First-principles data

compound, space group, functional, result
LiCa2AcSe4, P2/m, r2SCAN+rVV10, mean net atomic charge of Li from Bader analysis 0.92 e; mean net atomic charge of Ca from Bader analysis 1.50 e; mean net atomic charge of Ac from Bader analysis 1.98 e; mean net atomic charge of Se from Bader analysis -1.48 e
CsScP2Se2S5, C2, r2SCAN+rVV10, mean net atomic charge of Cs from Bader analysis 0.85 e; mean net atomic charge of Sc from Bader analysis 1.84 e; mean net atomic charge of P from Bader analysis 1.30 e; mean net atomic charge of Se from Bader analysis -0.57 e; mean net atomic charge of S from Bader analysis -0.83 e
K2EuNb6F18, R-3, DFT-r2SCAN, mean net atomic charge of K from Bader analysis 0.93 e; mean net atomic charge of Eu from Bader analysis 1.84 e; mean net atomic charge of Nb from Bader analysis 1.65 e; mean net atomic charge of F from Bader analysis -0.76 e
Ti4WAl3, P4/mmm, DFT-r2SCAN, mean net atomic charge of Ti from Bader analysis 0.99 e; mean net atomic charge of W from Bader analysis -1.95 e; mean net atomic charge of Al from Bader analysis -0.67 e